Calculated properties

r2SCAN meta-GGA predicts that an In atom (bonded to 5 O at 2.03 to 2.21 Å) in InGaZnO4 in a low-density amorphous state at 4.75 g/cm³ (defect-free quenched configuration #8) (remark: such values missed their lab check, which had only other elements; a learned potential made the glass) has a quadrupole coupling constant C_Q of ¹¹⁵In of -270 MHz and a quadrupolar asymmetry parameter ηQ of 0.07.